{"compound": "Li2CaGeO4", "space_group": "No. 121", "system": "-1.5% biaxial strain in the (001) plane", "method": "PBEsol", "energy relative to the unstrained cell [meV/atom]": 2.671, "mean in-plane stress, positive in tension [GPa]": -2.483}
{"compound": "TaVN2", "space_group": "No. 44", "system": "-3% uniaxial strain along [010]", "method": "PBEsol", "energy relative to the unstrained cell [meV/atom]": 23.85, "uniaxial stress, positive in tension [GPa]": -26.70}